Simulation summary

hybrid DFT (HSE06) run on Pd₇Tl (Fm3̄m, No. 225) finished: average DOS within approximately ±0.2 eV of the Fermi level = 1.012 states/eV per atom
DFT (PBEsol) run on RuIr₂Ge (Fm3̄m, No. 225) finished: average DOS within approximately ±0.2 eV of the Fermi level = 1.755 states/eV per atom, mean magnitude of the group velocity on the Fermi surface = 2.189 10⁵ m/s, spin polarization around the Fermi energy = -36.39 %, largest single-site spin moment (m_max) = 0.794 μB
hybrid DFT (HSE06) run on UNiSn₂ (P4/nmm, No. 129) (remark: not the ground state) finished: average DOS within approximately ±0.2 eV of the Fermi level = 0.513 states/eV per atom, spin polarization around the Fermi energy = 17.20 %, largest single-site spin moment (m_max) = 1.975 μB
BLYP run on Ru₃NiAl₄ (Cmmm, No. 65), +0.8% uniaxial strain parallel to [001] finished: average DOS within approximately ±0.2 eV of the Fermi level = 0.489 states/eV per atom
DFT (LDA) run on HfZrTaSe₆ (P3m1, No. 156) finished: average DOS within approximately ±0.2 eV of the Fermi level = 0.335 states/eV per atom
DFT (PBEsol) run on ReCo₂Ge (Fm3̄m, No. 225), lattice parameters set to MnCo₂Ge values finished: average DOS within approximately ±0.2 eV of the Fermi level = 1.663 states/eV per atom, mean magnitude of the group velocity on the Fermi surface = 1.922 10⁵ m/s, spin polarization around the Fermi energy = -30.95 %, largest single-site spin moment (m_max) = 0.447 μB
hybrid DFT (HSE06) run on CuIr₇ (Fm3̄m, No. 225), (001) biaxial strain, ε = -1% finished: average DOS within approximately ±0.2 eV of the Fermi level = 0.694 states/eV per atom, E_strained − E_unstrained = 5.502 meV atom⁻¹, average in-plane stress (tensile positive) = -6.337 GPa
DFT (LDA) run on Mg₂Au₃Ag₄ (C2/m, No. 12) finished: average DOS within approximately ±0.2 eV of the Fermi level = 0.239 states/eV per atom
r2SCAN+rVV10 run on Lu₄FeCd₃ (P4/mmm, No. 123) finished: average DOS within approximately ±0.2 eV of the Fermi level = 0.498 states/eV per atom
r2SCAN+rVV10 run on NbS₂ (R3m, No. 160) finished: average DOS within approximately ±0.2 eV of the Fermi level = 0.684 states/eV per atom
DFT (PBEsol) run on eta-AuSn4 (Ccce), +1.8% shear strain between [001] and [100] finished: average DOS within approximately ±0.2 eV of the Fermi level = 0.442 states/eV per atom, E_strained − E_unstrained = 0.966 meV atom⁻¹, shear stress component = 0.680 GPa
rev-vdW-DF2 run on Hf₂TaTe₆ (C2/m, No. 12) finished: average DOS within approximately ±0.2 eV of the Fermi level = 0.456 states/eV per atom
DFT (PBEsol) run on Ta3W3Cr2 (Immm) finished: average DOS within approximately ±0.2 eV of the Fermi level = 0.546 states/eV per atom, G_VRH = 109.6 GPa, VRH-averaged elastic modulus E = 288.3 GPa, Poisson's ratio from the Hill-averaged bulk and shear moduli = 0.315, polycrystalline P-wave velocity = 5.003 km s⁻¹, isotropic aggregate V_S = 2.598 km s⁻¹
hybrid DFT (HSE06) run on TiMo₂SiN₂ (P4mm, No. 99) finished: average DOS within approximately ±0.2 eV of the Fermi level = 0.521 states/eV per atom
HISS run on Ca8Rh (Fm-3m) (remark: doubtful) finished: average DOS within approximately ±0.2 eV of the Fermi level = 0.588 states/eV per atom
r2SCAN-L run on Ni₂Ge (P6̄2m, No. 189) finished: average DOS within approximately ±0.2 eV of the Fermi level = 0.333 states/eV per atom
DFT (r2SCAN) run on Hf₂MnCo₃ (R3̄m, No. 166), (0001) in-plane biaxial strain of -1.5%, no out-of-plane cell relaxation finished: average DOS within approximately ±0.2 eV of the Fermi level = 0.621 states/eV per atom, spin polarization around the Fermi energy = -22.16 %, largest single-site spin moment (m_max) = 2.753 μB
DFT (LDA) run on ZrRuSi (P6̄2m, No. 189), strained +2.4% in shear between [11̄00] and [0001] finished: average DOS within approximately ±0.2 eV of the Fermi level = 0.472 states/eV per atom
DFT (r2SCAN) run on FeIr₈ (I4/mmm, No. 139), (001) biaxial strain, ε = +1% (remark: doubtful: the average over energy may be far from the value at the Fermi level itself, and can even change the other way) finished: average DOS within approximately ±0.2 eV of the Fermi level = 0.891 states/eV per atom
AM05 run on Co6BGa2 (P-62m), spins alternating (0001) planes finished: average DOS within approximately ±0.2 eV of the Fermi level = 1.832 states/eV per atom, largest single-site spin moment (m_max) = 0.000 μB
DFT (PBEsol) run on GaB4Sb3P2 (R3m) finished: average DOS within approximately ±0.2 eV of the Fermi level = 0.211 states/eV per atom
DFT (PBEsol) run on HfIr8 (I4/mmm) finished: average DOS within approximately ±0.2 eV of the Fermi level = 1.080 states/eV per atom
hybrid DFT (HSE06) run on Ni₅Ga₃ (Cmmm, No. 65) finished: average DOS within approximately ±0.2 eV of the Fermi level = 0.331 states/eV per atom
r2SCAN+rVV10 run on PdAu3Sn6 (P3m1) (remark: doubtful: the average over energy may be far from the value at the Fermi level itself, and can even change the other way) finished: average DOS within approximately ±0.2 eV of the Fermi level = 0.390 states/eV per atom